{"compound": "MgTaRh2", "space_group": "P4/mmm", "method": "r²SCAN", "average volume per atom [A^3/atom]": 15.6}
{"compound": "NiNbON", "space_group": "P4/nmm", "method": "r²SCAN", "formation energy from the elements [eV atom⁻¹]": -0.83}
{"compound": "K2SrZrTe4", "space_group": "P2/m", "method": "r²SCAN+rVV10 shifted to the HSE06 gap", "calculated absorption threshold measured from the band-gap energy [eV]": 0.12, "direct optical absorption onset E_onset at 10 μm⁻¹ [eV]": 2.12, "direct-transition absorption coefficient α(589 nm) [per μm]": 8.3, "photovoltaic efficiency limit of a 0.5 μm film from direct optical transitions [%]": 23.1}
{"compound": "IrGeAs", "space_group": "P21/c", "method": "r²SCAN", "electric field gradient (EFG) Vzz at germanium nuclei [×10²¹ V/m²]": -14.7, "(Vxx − Vyy)/Vzz at the Ge site": 0.74, "magnitude of the Ge quadrupole coupling constant [MHz]": 69.7, "highest Ge NQR frequency [MHz]": 11.1, "electric field gradient (EFG) Vzz at arsenic nuclei [×10²¹ V/m²]": 16.8, "(Vxx − Vyy)/Vzz at the As site": 0.43}
{"compound": "Ti7Co6", "space_group": "R-3m", "method": "r²SCAN", "maximum integrated spin magnetization within an atomic sphere [Bohr magnetons]": 0.42}
{"compound": "CsCuF5", "space_group": "Immm", "method": "r²SCAN shifted to the HSE06 gap", "calculated absorption threshold measured from the band-gap energy [eV]": 0.10, "direct optical absorption onset E_onset at 10 μm⁻¹ [eV]": 2.60, "direct-transition absorption coefficient α(589 nm) [per μm]": 0.00, "photovoltaic efficiency limit of a 0.5 μm film from direct optical transitions [%]": 10.2}
{"compound": "Li2FePuO6", "space_group": "R3", "method": "r²SCAN+U", "distance between the nearest iron and oxygen atoms [Å]": 1.98, "distance between the nearest lithium and oxygen atoms [Å]": 2.00, "distance between the nearest plutonium and oxygen atoms [Å]": 2.00}
{"compound": "Ca3Hg", "space_group": "Pnma", "method": "r²SCAN", "shear modulus μ [GPa]": 10.9, "Young's modulus [GPa]": 28.5, "Poisson's ratio σ": 0.31, "density [g/cm3]": 3.79, "bulk modulus of elasticity [GPa]": 24.2, "elastic anisotropy index Aᵁ": 1.5}
{"compound": "Bi4Se2S", "space_group": "R-3m", "method": "r²SCAN+rVV10", "average Bi Bader charge [e]": 0.61, "average Se Bader charge [e]": -0.72, "average S Bader charge [e]": -1.01}
{"compound": "NbPtB", "space_group": "Cmcm", "method": "r²SCAN", "intraband plasma frequency [eV]": 4.61, "r.m.s. Fermi speed [×10⁵ m/s]": 5.26, "λ × ρ0 [×10⁻¹⁶ Ω m²]": 13.3, "smallest principal plasma frequency [eV]": 2.99, "ωp,max [eV]": 5.24, "ρ × λ (best axis) [×10⁻¹⁶ Ω m²]": 10.3}
{"compound": "Nb3V8Sn", "space_group": "P3m1", "method": "r²SCAN", "interband contribution to ε2 at 3 eV": 21, "interband contribution to ε2 at 5 eV": 12}
{"compound": "hexagonal potassium hexafluorochromate(IV)", "method": "r²SCAN+U", "magnetic moment per atom [μB/atom]": 0.22}